Calculated properties

HISS gives V_O with added F near the a-La2O3/a-SiO2 interface (at a depth of 2.4 Å in amorphous La2O3 from interface 1) (remark: one site in one model; the glass itself may hold the carrier; the same calculation in HSE06 missed its lab check) a (+1/0) charge transition level above the VBM of amorphous La2O3 of 4.64 eV.